DFT results

We ran rev-vdW-DF2 on O adatom on the Rh(111) surface with an initial F areal density of 9.9 nm⁻² (simulation cell of 1.01 nm² in the surface plane) and found that its net Bader charge on the adsorbate is -0.65 e, its work function change on adsorption is 0.03 eV and its highest harmonic wavenumber of the adsorbate is 513 cm-1.
When Ir(Me-amd)(CO)2 adsorbed on Ir(111) precovered with 23.6 B per nm² (1.61 nm² cell, Me-amd: N,N'-dimethylacetamidinate) is calculated with rev-vdW-DF2 (remark: the surface itself rearranges; the layer rearranges into a higher form than its reference, and a lower one may exist; the search may have missed a lower arrangement of the layer), the net Bader charge on the adsorbate is -1.06 e, the work function change on adsorption is -0.96 eV and the highest harmonic wavenumber of the adsorbate is 3049 cm-1.
When N2H4 on N(CH3)2-precovered Mo(321) (3.6 N(CH3)2/nm²) (simulation cell of 1.11 nm² in the surface plane) is calculated with rev-vdW-DF2, the net Bader charge on the adsorbate is -0.03 e, the work function change on adsorption is -0.36 eV and the highest harmonic wavenumber of the adsorbate is 3361 cm-1.